DFT results

Task: estimate the AM05 result for tetragonal Zn3Sn [I4/mmm, tetragonal].
Answer: electronic DOS in a window of about ±0.2 eV centered on the Fermi energy 0.311 states/eV per atom and mean magnitude of the group velocity on the Fermi surface 14.89 10⁵ m/s

Task: estimate the SCAN result for NbMoN2 [P-6m2].
Answer: electronic DOS in a window of about ±0.2 eV centered on the Fermi energy 0.361 states/eV per atom

Q: What does LDA give for hexagonal CrNbS4 [P-6m2, hexagonal] (remark: doubtful)?
A: The electronic DOS in a window of about ±0.2 eV centered on the Fermi energy is 0.492 states/eV per atom.

Q: What does LDA give for Ca2AuGaO4 [P4/mmm]?
A: The electronic DOS in a window of about ±0.2 eV centered on the Fermi energy is 0.143 states/eV per atom.

Q: What does LDA give for orthorhombic CuVSSe [Pmm2, orthorhombic] (biaxially strained by +1% in the (001) plane)?
A: The electronic DOS in a window of about ±0.2 eV centered on the Fermi energy is 0.439 states/eV per atom, the mean magnitude of the group velocity on the Fermi surface is 2.549 10⁵ m/s, the spin polarization near E_F is 99.16 %, the largest atomic spin magnetic moment is 2.210 μB, the energy relative to the unstrained structure is 0.887 meV atom⁻¹ and the average in-plane normal stress (+ tensile, − compressive) is 0.749 GPa.

Task: estimate the LDA result for trigonal TiSnNbS6 [P3m1, trigonal] (-2% uniaxial strain parallel to [11-20]).
Answer: electronic DOS in a window of about ±0.2 eV centered on the Fermi energy 0.294 states/eV per atom

Q: What does PBEsol give for orthorhombic Ti2WGe6 [C222, orthorhombic] (biaxially strained by +3% in the (001) plane, cell otherwise fixed)?
A: The electronic DOS in a window of about ±0.2 eV centered on the Fermi energy is 0.339 states/eV per atom, the energy relative to the unstrained structure is 26.73 meV atom⁻¹ and the average in-plane normal stress (+ tensile, − compressive) is 8.827 GPa.

Q: What does r²SCAN+D3(BJ) give for Mg2BiTe2 [P63/mmc]?
A: The electronic DOS in a window of about ±0.2 eV centered on the Fermi energy is 0.800 states/eV per atom.

Q: What does r²SCAN+rVV10 give for trigonal ordered Si0.5Ge2.5C [P3m1, trigonal]?
A: The electronic DOS in a window of about ±0.2 eV centered on the Fermi energy is 0.262 states/eV per atom.

Q: What does r2SCAN give for orthorhombic Cu3Zn [Pmmm, orthorhombic]?
A: The electronic DOS in a window of about ±0.2 eV centered on the Fermi energy is 0.291 states/eV per atom and the mean magnitude of the group velocity on the Fermi surface is 9.788 10⁵ m/s.

Task: estimate the PBE result for trigonal Au2Cu [P-3m1, trigonal] (biaxially strained by +0.75% in the (0001) plane).
Answer: electronic DOS in a window of about ±0.2 eV centered on the Fermi energy 0.292 states/eV per atom, mean magnitude of the group velocity on the Fermi surface 11.24 10⁵ m/s and energy relative to the unstrained structure 0.750 meV atom⁻¹

Task: estimate the LDA result for hexagonal TiNb2CN2 [P-6m2, hexagonal].
Answer: electronic DOS in a window of about ±0.2 eV centered on the Fermi energy 0.675 states/eV per atom

Task: estimate the r2SCAN result for Pt4GeV [P-6m2] (remark: doubtful: the average over energy may be far from the value at the Fermi level itself, and can even change the other way).
Answer: electronic DOS in a window of about ±0.2 eV centered on the Fermi energy 0.786 states/eV per atom

Q: What does SCAN give for La2AuO4 [I4/mmm] (remark: doubtful)?
A: The electronic DOS in a window of about ±0.2 eV centered on the Fermi energy is 0.059 states/eV per atom.

Q: What does PBEsol give for a sheet of SnGe2TeS2Se3?
A: The electronic DOS in a window of about ±0.2 eV centered on the Fermi energy is 0.264 states/eV per atom.

Q: What does PBE give for rhombohedral ordered InP0.2As0.4Sb0.4 [R3m, rhombohedral] (biaxially strained by +3% in the (0001) plane) (remark: doubtful)?
A: The electronic DOS in a window of about ±0.2 eV centered on the Fermi energy is 0.054 states/eV per atom.